monoclinic HfO2 (P21/c), Y on Hf's site next to interstitial H, charge +1, spin 1/2, about C1 symmetry, nucleus: O with 3 Hf at 2.06 to 2.16 Å, 2.64 Å from the atom with the most spin by HSE06 -> ¹⁷O isotropic hyperfine coupling constant -14.4 MHz, ¹⁷O anisotropic hfi parameter (A∥ − a)/2 -14.3 MHz, ¹⁷O quadrupole coupling constant -1.31 MHz, EFG asymmetry parameter η 0.81, Voronoi spin population of the atom 0.084 electrons, local s-channel spin population (PAW-sphere projection) 0.002 electrons
tantalum nitride (P-6m2), vacancy-mediated migration of K, Ta-site substitutional–vacancy pair, vacancy also on the Ta site by PBEsol on r2SCAN geometries (remark: not checked against measurements; a structure wasn't relaxed in its final electronic state) -> impurity–vacancy binding energy (positive if attractive) 1.00 eV
Ru(C5H4C2H5)2 adsorbed on a bare Cu(100) slab, molecularly adsorbed at 0.99 per nm² by rev-vdW-DF2 (remark: partly dissociated, with a bond stretched by over 18%) -> min. d(Ru–Cu), adsorbate Ru to surface Cu 2.59 Å
α-cristobalite SiO2(101) surface with a single-silanol density of 4.9 nm⁻², reaction O-Cu(hfac)* + H2O → O-Cu(OH)* + Hhfac (co-reactant's ligand exchange; following O-H* + Cu(hfac)2 → O-Cu(hfac)* + Hhfac; the grafted Cu is bonded to one O of the surface), periodic surface cell, 1.63 nm² by r2SCAN+rVV10 -> transition-state interatomic distance of the Cu–O bond made in the reaction 1.85 Å, TS bond distance H-O, shorter of the two bonds formed in the reaction 1.02 Å, TS bond distance H-O, longer of the two bonds formed in the reaction 1.16 Å, R(O-H) in the transition-state geometry, shorter of the two bonds broken 1.24 Å, R(O-H) in the transition-state geometry, longer of the two bonds broken 1.57 Å, R(Cu-O) in the transition-state geometry, shorter of the two bonds broken 1.97 Å
elementary step CH3CCH3* + * → CH3CCH2* + H* on Ni2Al3(10-11) with Al termination by harmonic transition-state theory on RPBE//rev-vdW-DF2 -> log10 of the forward rate constant in s⁻¹ at 200 °C 2.1, log10 of the forward rate constant in s⁻¹ at 300 °C 4.0, log10 of the forward rate constant in s⁻¹ at 400 °C 5.4, log10 of the reverse reaction rate per site in s⁻¹ at unit coverages and 300 °C 5.4
polar orthorhombic (Pca21) HfO2 with Eu on 18.8% of the cation sites and compensating vacancies on 4.69% of the O sites, stress-free, one quasi-random Hf26Eu6O61 cell, single domain, axis 1 the long one and 3 along the polarization as counted from fluorite by HSE06 (remark: not checked against measurements; the polar phase is strongly distorted; a more distorted form of the stress-free polar phase is lower) -> elastic stiffness C11 304 GPa, elastic stiffness C22 366 GPa, elastic stiffness C33 369 GPa, elastic stiffness C23 123 GPa, elastic stiffness C13 105 GPa, elastic stiffness C12 119 GPa
clean AlN(10-10) surface, ordered monolayer of the carboxylic acid C13H10O2 (R-COOH → RCOO* + H*, R = biphenyl-4-yl, H* on a surface anion) by rev-vdW-DF2 (remark: this kind of calculation missed its lab check) -> grafting density σ with minimum energy per molecule (σ = 2.59, 3.24 or 4.32) 3.24 molecules/nm²
bare 2×2 adatom–rest-atom reconstructed (111) face of Si, O atom (in C2H4O2; bonded to C, and to Si of the surface) of reacted acetic acid (inserted into a surface Si-Si bond), adsorbed at a surface density of 0.65 × 10¹⁴ per cm² by r2SCAN on r2SCAN+rVV10 geometries (remark: the real surface's full reconstruction is left out; other products may be lower) -> ground-state QTAIM charge of O -1.38 e, Bader charge on O in the core-hole state, including the charge of the hole -0.82 e, screening electrons gained by the adsorbate with the core hole (Bader count, which overstates charge transfer) 0.37
ScF3(100) slab at its fivefold-coordinated site, reaction Sc(NMe3)* + NMe3(g) → Sc(NMe3)2* at a top Sc atom (originally bonded to 5 F), 1.62 nm^2 surface supercell by ωB97M-V//r2SCAN+rVV10 (remark: not checked against measurements; a state may be metastable; includes a rearrangement of the surface) -> reaction energy of the ligand's uptake 0.49 eV
amorphous In-Zn oxide (In:Zn = 5:1), O atom (neighbours In at 2.08 Å (which has 6 O), In at 2.22 Å (6 O), Zn at 2.25 Å (5 O), In at 2.27 Å (6 O)), defect-free, quenched sample 2, 1 eV broadening, energy scale calibrated to ZnO's measured peak by LAK with a full core hole on r2SCAN geometries (remark: such values missed their lab check; a learned potential made the glass) -> photon energy at which the O K-edge absorption cross section first reaches 0.25 Mb 531.02 eV, intensity-weighted mean energy of the O K-edge absorption (528–548 eV) 538.29 eV, E_peak (O K-edge XAS, peak 1 of 5) 532.8 eV, photon energy of O K-edge absorption peak 2 of 5 535.6 eV, energy position of peak 3 of 5 in the O K-edge absorption spectrum 537.9 eV, location of the 4th of 5 maxima in the O K-edge absorption cross-section 540.5 eV
out-diffusion of oxygen at the (110) face of tungsten, 10.5 at./nm² of adsorbed O (6 per simulation cell), weakest-bound atom migrating from the deeper (2.15–4.3 Å) to the shallower (≤ 2.15 Å) subsurface region, most stable site in each, others as surface spectators by BEEF-vdW on rescaled rev-vdW-DF2 geometries (remark: not checked against measurements; not the effective barrier, as the route passes a lower minimum that would trap the atom) -> E_TS − E_IS without zero-point energy 0.68 eV
4H-silicon carbide, Ti_{Si}-F_{C} complex, 4H polytype, charge 0, spin 1/2, on the hexagonal site of Si and the quasi-cubic site of C, about Cs symmetry, nucleus: Si with 3 C at 1.86 to 1.93 Å, 2.88 Å from the atom with the most spin, mean of 2 alike by HSE06 -> Voronoi spin population of the atom 0.088 electrons, local s-channel spin population (PAW-sphere projection) 0.007 electrons, p contribution to the site's PAW-sphere spin magnetisation 0.029 electrons, d-orbital spin population in the atom's PAW sphere 0.005 electrons
an intermediate of the gas-phase ligand exchange Pt(acac)2 + BCl3 → Pt(acac)Cl + BCl2OC(CH3)(CHC(CH3)(O)), singlet, with both the old and the new bonds; acac: acetylacetonate by ωB97X-D3(BJ) -> r_Pt–O (bond cleaved in the reaction) 2.02 Å, Pt–O Mayer BO (bond cleaved in the reaction) 0.52, r_B–Cl (bond cleaved in the reaction) 1.99 Å, B–Cl Mayer BO (bond cleaved in the reaction) 0.79, r_Pt–Cl (bond formed during the reaction) 2.30 Å, platinum-chlorine bond order from Mayer analysis for the bond that the reaction forms 0.61
As substituting for Si at the coincidence interface of tetragonal MoSi2(110) with Ru(0001), 1 solute per 1.24 nm², 7:19 surface unit cell match, twist angle 4.2°, Ru strain 1.6% and 1.3% by r2SCAN (remark: this method missed its lab check; an idealized interface, with no sites tried inside the Ru; the conductor would break within itself first) -> Δ(2γ_int) per solute atom in the Rice-Wang model, solute on the Ru fracture surface (negative = embrittling) -1.53 eV, change in the Griffith work of interfacial separation due to the solute (solute on the Ru fracture surface) -0.20 J m-2
h-BN (P63/mmc), C on B's site next to a vacancy of N, at the measured lattice, charge -1, spin 1/2, about C1 symmetry by PBEsol on HSE06 geometries (remark: this charge is never the stable one) -> summed spin population Σρ(B) 0.21 electrons, summed spin population Σρ(C) 0.54 electrons, summed spin population Σρ(N) 0.25 electrons
bare (0001) β-Si3N4, C atom (in C8H12Pt; bonded to H, 2 C and Pt) of reacted Pt(MeCp)Me3 (split into C9H15Pt (on N and Si) and H (on N)), adsorbed at a surface density of 0.67 × 10¹⁴ per cm² by r2SCAN ΔSCF on r2SCAN+rVV10 geometries (remark: its lab check passed, but had no case like this; the surface is metastable, as it has a lower form; other products may be lower; less sure, as electrons probably drifted into a level that the hole pulls down) -> C 1s binding energy (referenced to the vacuum level of the adsorbate-free surface, calibrated to one measured line) 291.21 eV
Ta diffusion along the Σ7 (21-30)[0001] symmetric tilt grain boundary in hcp Ru by PBEsol (remark: the same calculation in r2SCAN missed its lab check) -> diffusion activation energy along [4-510], including any defect formation 4.37 eV
Ga-Zn-O in the amorphous phase (Ga:Zn at. ratio 1:1), Zn atom (bonded to 4 O; 3.58 Å from the defect) at interstitial H (charge -1; as a hydroxyl; nearest metals Zn at 2.6 Å, Ga at 2.6 Å, Zn at 2.7 Å, Zn at 2.8 Å and Ga at 2.9 Å) by r2SCAN (remark: not checked against measurements; a learned potential made the glass; metals trap two of the electrons; without the cell's charged background, about 0.2 eV higher per unit of positive charge; with the core hole its sign may differ) -> Zn 1s BE shift (initial state only) vs. mean Zn BE of the defect-free film 0.05 eV, Zn 1s binding energy shift in the initial-state approximation, relative to the same atom without the defect -0.04 eV
elementary step MoOI2* + * → MoI2* + O* on Mo5Si3(110) with Si termination by rev-vdW-DF2 (remark: this method puts whole depositions too far uphill) -> Δ_rE for separately adsorbed species -0.80 eV
the reaction H2* → 2 H* on Al/Rh-terminated RhAl(110) precovered with 4.9 I per nm², 1.01 nm² cell by r2SCAN+rVV10//rev-vdW-DF2 (remark: not checked against measurements) -> Δ_rE for separately adsorbed species -0.66 eV
AlClI3 on η2-CuAl(001), Al/Cu termination, axes chosen so that b < c < a by RPBE//rev-vdW-DF2 (remark: the same calculation in rev-vdW-DF2 missed its lab check) -> energy of formation from Al(s), HCl(g), HI(g) and H2(g) -5.33 eV
O vacancy with 2 La in place of 2 Hf beside it near the interface of orthorhombic HfO2(100) on amorphous SiO2, in orthorhombic HfO2, 0.3 Å from interface 1 by TASK (remark: one site in one model; the same calculation in HSE06 missed its lab check) -> E_t − E_V (0/-2, o-HfO2) 4.57 eV
hydroxylated MgO(111), with 13.1 bridging OH per nm², reaction O-H* + Si2Cl6 → O-Si(SiCl3)Cl2* + HCl (first ligand exchange; SiCl3 = trichlorosilyl), slab area 0.91 nm² per cell by RPBE//r2SCAN+rVV10 (remark: r2SCAN+rVV10 missed its lab check on barriers) -> E_act, referenced to the start of the path 0.91 eV, E(TS) − E(separated reactants) 1.16 eV, reverse barrier from an intermediate 1.13 eV, overall activation energy (maximum energy increase from any state to any later state, including desorption) 1.16 eV
ordered Ga0.5Al0.5Sb (P-4m2), Ir_{Al} center, chemically ordered alloy, growth conditions giving the lowest formation energy, Δμ(Ir) = -1.59 eV, Δμ(Al) = -0.48 eV with respect to elemental Ir and Al by r2SCAN+rVV10 with HSE06 band edges (remark: not checked against measurements) -> formation energy at the VBM for charge state -1 4.13 eV, formation energy at the VBM for charge state -2 5.25 eV, formation energy at the VBM for charge state -3 6.90 eV
amorphous In-Ga-Zn-O (In:Ga:Zn = 5:1:6), O atom (bonded to 1 In, 1 Ga and 2 Zn; 3.38 Å from the defect) at an O vacancy holding one H (charge -1; as H on metal; the missing O was bonded to 4 Zn; nearest metals Zn at 1.8 Å, Zn at 1.9 Å, Zn at 2.1 Å, Zn at 2.1 Å and Ga at 3.5 Å) by r2SCAN (remark: not checked against measurements; a learned potential made the glass; it may ionize in a larger cell; metals trap two of the electrons, and in HSE06 such forms are almost never as stable as charge +1; without the cell's charged background, about 0.2 eV higher per unit of positive charge; with the core hole its sign may differ) -> O 1s BE shift (initial state only) vs. mean O BE of the defect-free film -0.19 eV, O 1s binding energy shift in the initial-state approximation, relative to the same atom without the defect -0.06 eV
cubic boron arsenide (F-43m), Bi_{B} center, spin state with total moment 1 μB for defect charge +1 and 0 μB for defect charge 0 by HSE06 (remark: such values missed their lab check) -> emission bandwidth at 0 K for hole capture by a center of charge 0 0.12 eV
N replacing O near the interface of an amorphous Al2O3 layer on amorphous InGa3Zn2O8, 0.2 Å into the amorphous InGa3Zn2O8 from interface 1, at a site bonded to 1 Al + 1 Ga + 1 Zn, Fermi level at the VBM of amorphous InGa3Zn2O8, against N2 molecules and O2 molecules by HSE06 (remark: one site in one model; a nearby site is lower; a lower state of another sort isn't counted; includes a wider rearrangement of the stack; not converged with the cell's size; an unsure charge correction; its depth differs with its charge; not checked against measurements) -> E_f (q = +5) -3.64 eV
N3Ta4 (I4/mmm), Na_{Ta} center, B1-derived structure with ordered vacancies, energetically preferred inequivalent site by optB86b-vdW on r2SCAN geometries (remark: not checked against measurements) -> solution energy of Na relative to bulk Na and bulk Ta 0.87 eV
atomic O on the stepped Rh(211) surface, 7 O adatoms per cell (9.9 nm⁻²), the most weakly bound one in its preferred site while the rest remain adsorbed by rev-vdW-DF2 -> largest atomic displacement in the host lattice caused by all the cell's oxygen atoms together 0.29 Å, total host strain energy E_strain from all O atoms in the cell 1.11 eV
hexagonal lanthanum oxide (P-3m1), H_{i}-Al_{La} complex, charge +1, C1 but nearly Cs symmetry, atom: the defect's H, with 1 O and 3 La as neighbours by r2SCAN -> on-site force constant along the stiffest axis (all other atoms fixed) 44.8 eV/Å², intermediate principal value of the onsite force-constant tensor Φ_ii (all other atoms clamped) 2.32 eV/Å², smallest eigenvalue of the on-site force-constant matrix with all other atoms held fixed 1.40 eV/Å², harmonic zero-point energy difference (H minus D) 86 meV
Mo(110) surface with θ_O = 0.5 ML in threefold hollow sites and (2×1) order, one impact of a neutral 50 eV Ar atom, incident along the normal, on a line that passes 0.97 Å from Mo 0.1 Å below the top and 1.70 Å from Mo at the top, slab at 0 K by PBEsol molecular dynamics (remark: not checked against measurements; one trajectory, not a mean) -> Ar projectile depth at deepest penetration (from the topmost host atom, positive downward) -0.28 Å, largest recoil energy over all atoms of the slab 14.35 eV
fluorinated α-Al2O3(0001) with 10.2 F/nm², reaction Al* + 3 F* + CH3SH(g) → Al vacancy + AlF2(SCH3)(g) + HF(g) at a top Al atom (originally bonded to 3 F and 3 O), surface: rebuilt, cell area: 1.37 nm² by ωB97M-V//r2SCAN+rVV10 (remark: r2SCAN+rVV10 missed its lab check on which materials etch; the surface has many rebuilt forms, and lower ones may exist) -> overall reaction energy per atom removed 5.38 eV